Co$_2$HfO$_6$Sn in Pmn2$_1$ was studied in r²SCAN+U+rVV10, where its E$_f$ equals -2.21 eV atom⁻¹.
Within DFT-r2SCAN, MgRh$_2$W in P4/mmm is found to have a calculated E$_g$ of 0.00 eV.
Within DFT-r2SCAN, Al$_3$B in R-3m is found to have a crystal density of 2.53 g/cm^3, a decomposition energy ΔE$_d$ (compound minus competing phases) of 267 meV atom⁻¹, an atomization energy per atom of 4.00 eV atom⁻¹ and a N(E$_F$) of 0.32 per eV per atom.
Fe$_8$O$_{16}$Ti$_3$ in P-1 was studied in r²SCAN+U, where its E$_f$ equals -2.06 eV atom⁻¹.
Mg3MoN4 in C2/m was studied in DFT-r2SCAN, where its mean atomic volume equals 10.4 Å³ per atom.
BaBi$_2$CdIn(10-14) in P6$_3$/mmc was studied in r²SCAN+rVV10, where its surface energy σ equals 0.55 J m-2.
Within DFT-r2SCAN, Co$_3$SiSn in P-6m2 is found to have a largest local moment of 1.43 μ_B, a magnetization of 0.00 T, a Fermi-level spin polarization magnitude of 0.00 % and an energy change from FM to the most stable non-FM ordering of -17 meV per magnetic atom.
Within DFT-r2SCAN, CdSe$_4$Ti$_2$ in Fd-3m is found to have a bulk elastic modulus of 69 GPa.
Within r²SCAN+rVV10, Mg2(CH2O2N)(BO3) in Ama2 is found to have a mean atomic volume of 13.1 Å³ per atom.
CoIrPt$_2$Te$_6$ in P-3m1 was studied in r²SCAN+rVV10, where its crystal density equals 10.04 g/cm^3, its decomposition energy ΔE$_d$ (compound minus competing phases) equals 46 meV atom⁻¹ and its atomization energy per atom equals 4.32 eV atom⁻¹.
Cs2MgGe4 in Pccn was studied in DFT-r2SCAN, where its E$_f$ equals -0.20 eV atom⁻¹.
CaMnTiN3 in Cmcm was studied in DFT-r2SCAN, where its crystal density equals 4.12 g/cm^3, its decomposition energy ΔE$_d$ (compound minus competing phases) equals 38 meV atom⁻¹ and its atomization energy per atom equals 5.31 eV atom⁻¹.
Within r²SCAN+rVV10, In$_2$SiTe$_5$ in P-1 is found to have a mean atomic volume of 33.3 Å³ per atom.
AgAsBa(11-24) in P6$_3$/mmc was studied in r²SCAN+rVV10, where its surface energy σ equals 0.83 J m-2.
Ag5S3 in Amm2 was studied in r²SCAN+rVV10, where its magnetic moment per atom equals 0.00 Bohr magnetons per atom.
BeNa$_2$O$_2$(011) in P2$_1$/c was studied in DFT-r2SCAN, where its ionization potential equals 3.73 eV.
Within DFT-r2SCAN, MnPr$_2$Te$_5$Tl in P2/c is found to have an E$_f$ of -1.14 eV atom⁻¹.
IrS$_3$Sc in C2/m was studied in r²SCAN+rVV10, where its E$_f$ equals -1.29 eV atom⁻¹.
BaCa$_2$F$_4$HMnP in R3m was studied in DFT-r2SCAN, where its energy change from FM to the most stable non-FM ordering equals -200 meV per magnetic atom.
Within r²SCAN+U, HgNi3SbO8 in R-3m is found to have a crystal density of 5.61 g/cm^3, a decomposition energy ΔE$_d$ (compound minus competing phases) of 96 meV atom⁻¹ and a N(E$_F$) of 0.16 per eV per atom.
AsMn$_2$Ni$_2$Si in P-6 was studied in DFT-r2SCAN, where its magnetic moment per atom equals 0.00 Bohr magnetons per atom.
Within r²SCAN+rVV10, Cr2Sn2S5 in Pc is found to have a magnetic moment per atom of 0.00 Bohr magnetons per atom.
RuTcO4 in P21 was studied in DFT-r2SCAN, where its modulus of rigidity (G) equals 113 GPa and its elastic modulus equals 288 GPa.
Sc4Ge4NO2F27 in P1 was studied in r²SCAN+rVV10, where its bulk elastic modulus equals 60 GPa.